According to DFT (r2SCAN), tetragonal In1 La2 Pd4 Si3 [P4̄m2, No. 115] has a lanthanum electric field gradient (Vzz) of 6.02 ×10²¹ V/m², a quadrupole asymmetry parameter for lanthanum of 0.46, an unsigned quadrupole coupling constant (QCC) of La of 30.0 MHz, a highest ν_NQR(La) of 6.28 MHz, an indium electric field gradient (Vzz) of -9.97 ×10²¹ V/m² and a quadrupole asymmetry parameter for indium of 0.00.

At the DFT (r2SCAN) level, tetragonal Pd2 Sc1 Zr2 [P4/mbm, No. 127] shows a reflectance trough wavelength of 420 nm and a reflectance at the dip of 39 %.

According to DFT (r2SCAN), rhombohedral Ge1 La2 Rh3 [R3̄m, No. 166] has a 450 nm reflectance of 49 %, a 550 nm reflectance of 53 %, a 633 nm reflectance of 55 % and a 650 nm reflectance of 56 %.

According to r2SCAN+rVV10, trigonal Br6 In1 Pb1 Rb1 [P3̄1c, No. 163] has a rubidium 4p occupation number per atom of 6.0, an occupied Rb 4p band centre relative to the VBM of -9.25 eV, a lead 6s occupation number per atom of 2.0, an occupied Pb 6s band centre relative to the VBM of -6.08 eV, a lead 6p occupation number per atom of 1.3 and an indium 5s occupation number per atom of 0.9.

According to r2SCAN+rVV10, triclinic C₂₀H₃₄N₂NiO₄P₂S₄ [P1̄, No. 2] has a conduction-band effective mass of 32.00 m0.

According to r2SCAN+rVV10, triclinic C₁₄H₂₀BClFeOSn [P1̄, No. 2] has a conduction-band effective mass of 4.10 m0.

At the r2SCAN with spin–orbit coupling level, C10H14O3 [P21] shows a spin-orbit-induced spin splitting in the valence band of 0.00 meV and a CB spin splitting of 0.00 meV.

According to hybrid DFT (HSE06), Ca2MgWO6 [C2/m] has a calculated electronic band gap of 4.68 eV.

According to DFT (r2SCAN), orthorhombic Co1 Ga4 La1 [Pmma, No. 51] has a lanthanum 5d occupation number per atom of 2.2, a lanthanum 5d band centre (filled states only, Fermi level at zero) of -2.92 eV, a lanthanum 4f occupation number per atom of 0.2, a lanthanum 4f band centre (filled states only, Fermi level at zero) of -1.72 eV, a cobalt 3d occupation number per atom of 8.0 and a cobalt 3d band centre (filled states only, Fermi level at zero) of -2.06 eV.

At the DFT (r2SCAN) level, DyRh3B [Pm-3m] shows a Re(ε) at 633 nm of 14 and an imaginary permittivity ε″ at 633 nm of 28.

In experiments on Yb3Al5O12 (Ia-3d), the density is 6.62 g/cm³ (garnet). At the DFT (r2SCAN) level, Yb3Al5O12 [Ia-3d] shows an energy above hull (E_hull) of 0.0 meV atom⁻¹, a cohesion energy of 6.32 eV/atom, a theoretical density of 6.64 g cm⁻³ and a formation energy with SOC of -3.435 eV/atom.

At the DFT (r2SCAN) level, trigonal F9 Hg1 K3 Zn2 [P3̄m1, No. 164] shows a zinc electric field gradient (Vzz) of 0.33 ×10²¹ V/m², a quadrupole asymmetry parameter for zinc of 0.00, an unsigned quadrupole coupling constant (QCC) of Zn of 0.984 MHz and a highest ν_NQR(Zn) of 0.295 MHz.

According to DFT (r2SCAN), orthorhombic C1 Co2 La2 Sn1 [Immm, No. 71] has a bulk modulus K of 88 GPa.

According to r2SCAN+U+rVV10 shifted to the HSE06 gap, orthorhombic Be2 Br6 Mn1 [Ibam, No. 72] has a RI at 589 nm (along a) of 1.86, an index of refraction along b at a wavelength of 589 nm of 1.83 and an index of refraction for c-polarized light (589 nm) of 1.83.

According to DFT (r2SCAN), monoclinic Ca3 Ni2 Sn4 [C2/m, No. 12] has a D(EF) of 0.48 per eV per atom.

At the DFT (r2SCAN) level, orthorhombic Hf2 Pd1 Si2 [Immm, No. 71] shows an interband ε2 at 0.5 eV of 24, an interband ε2 at 0.75 eV of 32, an interband ε2 at 1 eV of 25, an interband ε2 at 1.25 eV of 22, an interband ε2 at 1.5 eV of 16 and an interband ε2 at 2 eV of 15.

According to r2SCAN+rVV10, tetragonal Ca1 La4 Se5 [I4/m, No. 87] (remark: metallic, and in good metals electrons carry most of the heat) has a B/G ratio of 1.96, a speed of sound (longitudinal) of 4.48 km/s, a shear sound velocity of 2.47 km/s, a mean sound velocity vm of 2.75 km/s, a θD of 271 K and a theoretical minimum κL of 0.57 W/(m·K).

At the r2SCAN+rVV10 level, tetragonal Ba4 P4 Si1 [P4₂/nmc, No. 137] shows a ∂Eg/∂p of -32.0 meV/GPa, a calculated volume deformation potential of the band gap aV of 1.42 eV, a calculated dE_g^dir/d ln V of 1.03 eV and a bulk modulus −V(∂P/∂V) of 44.2 GPa.

According to r2SCAN+rVV10, Cs2Cd2SnTe4 [C2/m] has a ΔEf of -0.79 eV/atom.

According to r2SCAN+rVV10, monoclinic As4 Ce1 Sr2 Th1 [P2/m, No. 10] has a modulus of elasticity in shear of 39.3 GPa, a Young's modulus of 97.8 GPa, a Poisson's ratio (μ) of 0.24, a theoretical density of 6.09 g cm⁻³, a bulk modulus −V(∂P/∂V) of 63.4 GPa and a universal elastic anisotropy (AU) of 0.69.

According to DFT (r2SCAN), tetragonal Hf1 N5 Zr4 [I4/m, No. 87] has a free-carrier plasma frequency of 7.65 eV, an RMS Fermi velocity of 9.15 ×10⁵ m/s, a resistivity–mean free path product (ρλ) of 8.14 ×10⁻¹⁶ Ω m², a smallest principal plasma frequency of 7.22 eV, a maximum plasma frequency of 8.46 eV and a resistivity × MFP along the best axis of 6.95 ×10⁻¹⁶ Ω m².

At the DFT (r2SCAN) level, monoclinic Ag2 F8 Li1 Ru1 [P2/m, No. 10] shows a magnetic moment of 0.25 μB/atom.

According to r2SCAN+U, monoclinic Ca1 Fe5 O7 [P2₁/m, No. 11] has an iron 3d occupation number per atom of 6.0, an occupied Fe 3d band centre relative to the VBM of -4.85 eV, an oxygen 2p occupation number per atom of 5.2 and an occupied O 2p band centre relative to the VBM of -4.17 eV.

At the DFT (r2SCAN) level, orthorhombic B4 Nb1 Zr1 [Immm, No. 71] shows a Zr 4d projected DOS at the Fermi level (states/eV per Zr atom) of 0.31, a Nb 4d projected DOS at the Fermi level (states/eV per Nb atom) of 0.77 and a B 2p projected DOS at the Fermi level (states/eV per B atom) of 0.082.